Compound	Symmetry	System	Theory	Remark	Result
SiPCl	P1	+1.6% axial strain in the [001] direction	PBE+D3(BJ)	doubtful: it relaxed to a cell whose proportions differ from the given one's by over 8%	hole mass (harmonic mean over directions) 0.361 m_e; energy relative to the unstrained cell 1.583 meV/atom; uniaxial stress, positive in tension 1.346 GPa
MoS$_{2}$ (moly disulfide)	-	free-standing 2D crystal	GGA-PBE	doubtful	hole mass (harmonic mean over directions) 3.139 m_e
ZnAg6Cl8	Fm-3m	-	GGA-PBEsol	-	hole mass (harmonic mean over directions) 0.656 m_e
ordered Ge$_{0.5}$Sn$_{1.5}$SiN$_{4}$	C2	+1.5% (001) biaxial strain	GGA-PBEsol	-	hole mass (harmonic mean over directions) 1.574 m_e; energy relative to the unstrained cell 4.625 meV/atom; mean in-plane stress, positive in tension 4.453 GPa